First-principles data

## RbAgCl₂ [#63]
r2SCAN+rVV10 results
ΔE_hull: 22 meV atom⁻¹
atomisation energy per atom: 3.12 eV/atom
mass per unit volume: 3.84 g cm⁻³

## RbCuCrF₆ [#5]
HSE06 hybrid DFT results
size of the largest magnetic moment inside any chromium atomic sphere: 2.40 Bohr magnetons
size of the largest magnetic moment inside any copper atomic sphere: 0.83 Bohr magnetons

## Sc₆SiS₅ [#12]
r2SCAN meta-GGA results
unscreened free-carrier plasma energy ħω_p: 4.63 eV
unscreened plasma energy (minimum over polarisation directions): 4.37 eV
lowest-energy plasmon: 19.11 eV
solar energy absorption of an opaque layer: 47 %
daylight transmittance of a 10 nm film: 56 %
width of the hyperbolic region: 0.00 eV

## RbCaNpCl₆ [#163]
r2SCAN+rVV10 results
local magnetic moment on Np: 3.69 Bohr magnetons

## LiC₄PN₄F₂ [#57]
r2SCAN meta-GGA results
EFG V_zz (F): 17.8 ×10²¹ V/m²
η_Q(F): 0.12

## Ta₃V₈W [#156]
r2SCAN meta-GGA results
ε_2^inter(0.5 eV): 57
ε_2^inter(0.75 eV): 49
ε_2^inter(1 eV): 47
ε_2^inter(1.25 eV): 44
ε_2^inter(1.5 eV): 41
ε_2^inter(2 eV): 38

## In(IO₃)₂(OH)·H₂O [#2]
r2SCAN+rVV10 results
hole effective mass at 15° from [111̄]: 4.2 mₑ
hole effective mass at 9° from [111]: 9.8 mₑ
hole effective mass at 15° from [11̄0]: 21 mₑ

## NaTaSeS [P63mc]
HSE06 hybrid DFT results
theoretical smallest valence-to-conduction band separation at the same k-point: 1.82 eV
theoretical E_g (with SOC): 0.91 eV
theoretical direct band gap with SOC: 1.78 eV